DFT results

Compound & Symmetry & Case & Functional & Remark & Result \\
\hline
cubic spinel CuRh2O4 & - & +1.5% [110] uniaxial strain, lateral dimensions fixed & PET-OMat-S (machine-learned potential) & - & energy relative to the unstrained cell 1.743 meV/atom; uniaxial stress, positive in tension 3.280 GPa \\
orthorhombic niobium tungsten oxide (NbWO4) & #65 & [100] axis strained uniaxially by -0.75% & PET-OMAD-S (machine-learned potential) & - & energy relative to the unstrained cell 1.097 meV/atom; uniaxial stress, positive in tension -4.171 GPa \\
trigonal lithium copper oxide (LiCuO2) & #156 & applied [11-20]–[0001] shear of +1.8% & PBEsol & doubtful: the cell may not be fully relaxed & energy relative to the unstrained cell -0.029 meV/atom; shear stress -0.019 GPa \\
orthorhombic FeGeSi & #46 & applied [001]–[100] shear of +3.6% & PET-OMat-S (machine-learned potential) & - & energy relative to the unstrained cell 3.218 meV/atom; shear stress 2.084 GPa \\
tetragonal ordered Hf0.5Zr0.5O2 & #115 & applied [001]–[110] shear of +2.25% & PBEsol & - & energy relative to the unstrained cell 0.515 meV/atom; shear stress 0.677 GPa \\
tetragonal TiIn intermetallic & #123 & [100] axis strained uniaxially by -0.75% & SevenNet-0 (machine-learned potential) & - & energy relative to the unstrained cell 0.069 meV/atom; uniaxial stress, positive in tension -0.150 GPa \\
monoclinic ordered NiGe0.125Si0.875 & #8 & (001)-plane biaxial strain: +1.6% & GFN1-xTB (tight binding) & doubtful: it relaxed to a cell whose proportions differ from the given one's by over 8% & energy relative to the unstrained cell 1.412 meV/atom; mean in-plane stress, positive in tension 0.847 GPa \\
molybdenum sulfide (MoS2) & - & sheet, +1.6% in-plane uniaxial strain perpendicular to the shortest lattice vector & r2SCAN & - & energy relative to the unstrained cell 2.745 meV/atom; uniaxial stress, positive in tension 1.996 N/m \\
beta-Ga2O3 & #12 & [010] axis strained uniaxially by +3% & PET-OMAD-S (machine-learned potential) & - & energy relative to the unstrained cell 7.132 meV/atom; uniaxial stress, positive in tension 7.048 GPa \\
Sn4SSeTe2 & Pm & +1.6% biaxial strain in the (001) plane & MACE-MPA-0 (machine-learned potential) & doubtful: it relaxed to a cell whose proportions differ from the given one's by over 8% & energy relative to the unstrained cell 1.333 meV/atom; mean in-plane stress, positive in tension 0.424 GPa \\
tetragonal yttrium scandium indium nitride (YSc2InN4) & #139 & +2.25% [100] uniaxial strain, lateral dimensions fixed & PET-MAD-S 1.6 (machine-learned potential) & - & energy relative to the unstrained cell 6.025 meV/atom; uniaxial stress, positive in tension 6.556 GPa \\
W4MoN5 & P-6m2 & +1% uniaxial strain along [0001] & MACE-MPA-0 (machine-learned potential) & - & energy relative to the unstrained cell 2.552 meV/atom; uniaxial stress, positive in tension 8.258 GPa \\
orthorhombic Ta2Nb2AsP3 & #25 & [100] axis strained uniaxially by +2.4% & PET-OMat-S (machine-learned potential) & - & energy relative to the unstrained cell 6.260 meV/atom; uniaxial stress, positive in tension 5.054 GPa \\
51R-SiC & - & +1.5% [0001] uniaxial strain, lateral dimensions fixed & PBEsol & - & energy relative to the unstrained cell 3.869 meV/atom; uniaxial stress, positive in tension 7.908 GPa \\
rhombohedral Ca2NBr & #166 & (0001)-plane biaxial strain: +1.5% & LDA & - & energy relative to the unstrained cell 4.185 meV/atom; mean in-plane stress, positive in tension 2.271 GPa \\
gamma-Si3N4 & Fd-3m & +1.6% biaxial strain in the (110) plane, other dimensions held & PBEsol & - & energy relative to the unstrained cell 10.10 meV/atom; mean in-plane stress, positive in tension 12.07 GPa \\
wurtzite GaN & P63mc & +3.6% biaxial strain in the (11-20) plane & PET-OMat-S (machine-learned potential) & - & energy relative to the unstrained cell 33.78 meV/atom; mean in-plane stress, positive in tension 12.10 GPa \\
tetragonal ordered Na0.8Li0.2F & #139 & (001)-plane biaxial strain: -2% & PBE & - & energy relative to the unstrained cell 3.371 meV/atom; mean in-plane stress, positive in tension -2.328 GPa \\
rock-salt MgS & #225 & applied [001]–[110] shear of +3.6% & PET-MAD-S 1.6 (machine-learned potential) & - & energy relative to the unstrained cell 3.967 meV/atom; shear stress 2.025 GPa \\
orthorhombic ruthenium nickel silicide (RuNi3Si8) & #65 & (001)-plane biaxial strain: +1% & MACE-MPA-0 (machine-learned potential) & - & energy relative to the unstrained cell 1.380 meV/atom; mean in-plane stress, positive in tension 1.571 GPa \\
tetragonal lead tin telluride (PbSnTe2) & #123 & +2.4% [001] uniaxial strain, lateral dimensions fixed & r2SCAN & - & energy relative to the unstrained cell 6.349 meV/atom; uniaxial stress, positive in tension 2.427 GPa \\
CuPt-ordered In0.5Ga0.5As & - & (0001)-plane biaxial strain: +1.5% & r2SCAN+D3(BJ) & - & energy relative to the unstrained cell 4.754 meV/atom; mean in-plane stress, positive in tension 1.989 GPa \\
double perovskite Cs2InSbBr6 & - & (111)-plane biaxial strain: -3% & r2SCAN & - & energy relative to the unstrained cell 4.367 meV/atom; mean in-plane stress, positive in tension -0.585 GPa \\
BiSbTe3 & - & sheet, strained -1.5% along both in-plane axes & PBEsol & - & energy relative to the unstrained cell 3.781 meV/atom; mean in-plane stress, positive in tension -1.197 N/m \\